Simulation summary

Formula  Symmetry  Case  Method  Remark  Result
diamond cubic Si  Fd$\bar{3}$m, cubic  (Zn$_\text{Si}$ + Na$_\text{i}$) complex, energetically preferred configuration in each charge state  DD-r2SCAN  -  V$_{rel}$ (q = 0) 16.6 Å3; min. slope of formation energy vs. (001) biaxial tensile strain across orientational variants of the defect, charge 0 -137 meV/%; upper bound over defect orientations of the formation energy change per unit tensile biaxial strain in the (001) plane, defect charge 0 -126 meV/%; dE_f/dε for uniaxial stress ∥ [110] (ε > 0 in tension, q = 0, min. over orientations) -84 meV/%; highest slope of formation energy vs. tensile strain among defect orientations, uniaxial stress along [110], charge 0 -34 meV/%
θ-Al2O3  C2/m  Cl on O's site next to a vacancy of O, in the lowest form on its migration path  hybrid DFT (HSE06)  not checked against measurements  relaxation volume (charge state +3, electron reservoir at the VBM) 11.3 Å3; trace of the relaxation volume tensor for q = +3, E$_F$ at the CBM 33.2 Å3